First-principles data

compound	space group	theory	calculated minimum direct band gap [eV]
AlInTe3	P2_1/c, no. 14	hybrid DFT (HSE06)	1.480